Computed values

Task: estimate the r2SCAN+rVV10 result for RhNiTe4 (space group No. 12).
Answer: principal EFG component Vzz at the Ni site -1.13 ×10²¹ V/m², EFG asymmetry (Ni) 0.89, unsigned quadrupole coupling constant (QCC) of Ni 4.43 MHz, Ni NQR frequency ν_NQR (highest line) 2.49 MHz, principal EFG component Vzz at the Rh site 3.00 ×10²¹ V/m² and EFG asymmetry (Rh) 0.66

Task: estimate the r2SCAN result for ZnNa2Cl2F2 (space group No. 12).
Answer: Zn 3d orbital occupancy per atom 10, occupied Zn 3d band centre relative to the VBM -4.14 eV, Cl 3p orbital occupancy per atom 5.7, occupied Cl 3p band centre relative to the VBM -1.21 eV, F 2p orbital occupancy per atom 5.8 and occupied F 2p band centre relative to the VBM -2.46 eV